Crystal & Space group & Functional & Result & experimental value \\
\hline
OSc₂Zr & Cmmm & r²SCAN & mass per unit volume 4.65 g cm⁻³; energy relative to competing phases 40 meV/atom; E_coh 5.72 eV atom⁻¹; DOS at the Fermi level 0.89 per eV per atom & - \\
AgSi₂Ti₂ & P4/mbm & r²SCAN & mass per unit volume 5.65 g cm⁻³; E_coh 4.78 eV atom⁻¹; DOS at the Fermi level 0.531 per eV per atom & - \\
AlPt₄Zn₃ & I4/mmm & r²SCAN & mass per unit volume 14.69 g cm⁻³; energy relative to competing phases 2 meV/atom; E_coh 4.60 eV atom⁻¹; DOS at the Fermi level 0.19 per eV per atom & - \\
Sn₃Ti₅ & P6₃/mcm & r²SCAN & mass per unit volume 6.51 g cm⁻³; energy relative to competing phases -1 meV/atom; E_coh 4.54 eV atom⁻¹; DOS at the Fermi level 0.68 per eV per atom & - \\
CInMn₃ & Pm3̄m & r²SCAN & mass per unit volume 7.10 g cm⁻³; energy relative to competing phases -44 meV/atom; E_coh 4.05 eV atom⁻¹; DOS at the Fermi level 0.47 per eV per atom & - \\
Cu₂GeS₂Te & Cc & r²SCAN & mass per unit volume 5.20 g cm⁻³; energy relative to competing phases 22 meV/atom; E_coh 3.60 eV atom⁻¹ & - \\
Sr2GaN & Pnma & HSE & mass per unit volume 4.38 g cm⁻³; energy relative to competing phases 50 meV/atom & - \\
Ca₄In₂O & I4₁/amd & r²SCAN+rVV10 & mass per unit volume 4.09 g cm⁻³; energy relative to competing phases 22 meV/atom; E_coh 3.72 eV atom⁻¹; DOS at the Fermi level 0.13 per eV per atom & - \\
AlB₈NbTa₂ & P6/mmm & r²SCAN & mass per unit volume 8.71 g cm⁻³; energy relative to competing phases 72 meV/atom; E_coh 6.83 eV atom⁻¹; DOS at the Fermi level 0.24 per eV per atom & - \\
Pt₆Si₅ & P2₁/m & r²SCAN & mass per unit volume 12.94 g cm⁻³; energy relative to competing phases -2 meV/atom; E_coh 5.93 eV atom⁻¹; DOS at the Fermi level 0.12 per eV per atom & density = 13.373 g/cm³ (X-ray) \\
Ca2PdGe3 & P6/mmm & r²SCAN & mass per unit volume 5.12 g cm⁻³; energy relative to competing phases -39 meV/atom; E_coh 4.06 eV atom⁻¹; DOS at the Fermi level 0.21 per eV per atom & - \\
zinc telluride & P6₂22 & r²SCAN+rVV10 & mass per unit volume 6.29 g cm⁻³; energy relative to competing phases 141 meV/atom; E_coh 2.49 eV atom⁻¹ & ZnTe (F-43m): cohesive energy = 2.28 eV per atom (heats of formation); ZnTe (zincblende, F-43m): density = 5.72 g/cm³ (300 K) \\
K₂Se₅Sn₂ & C2/c & r²SCAN+rVV10 & mass per unit volume 4.41 g cm⁻³; energy relative to competing phases -7 meV/atom; E_coh 3.32 eV atom⁻¹ & - \\
AlMg₈ & I4/mmm & r²SCAN+rVV10 & mass per unit volume 1.88 g cm⁻³; energy relative to competing phases 21 meV/atom; E_coh 2.01 eV atom⁻¹; DOS at the Fermi level 0.36 per eV per atom & - \\
CuLa₃N₃ & P4/mmm & r²SCAN & mass per unit volume 6.99 g cm⁻³; energy relative to competing phases 29 meV/atom; E_coh 5.58 eV atom⁻¹; DOS at the Fermi level 0.20 per eV per atom & - \\
Ba₄Bi₄Ti & P4̄3n & r²SCAN+rVV10 & mass per unit volume 6.31 g cm⁻³; energy relative to competing phases 5 meV/atom; E_coh 3.68 eV atom⁻¹ & - \\